DFT results

When the (100) surface of NbRu3 in I4/mmm (5.8 Å film) is calculated with SevenNet-0 (machine-learned potential), the surface energy σ is 2.53 J/m2.

We ran DFT (r2SCAN) on a silver-for-chromium substitution (AgCr) in C11b Cr2Al in I4/mmm (1 in 18) and found that its substitutional energy is 1.37 eV.

When the (001) surface of NP-LaPdSn (15.8 Å film) is calculated with DFT (PBEsol), the work function φ is 3.10 eV.

We ran DFT (PBEsol) on RbAg2Cl3 in Immm and found that its formation energy is -0.96 eV atom⁻¹.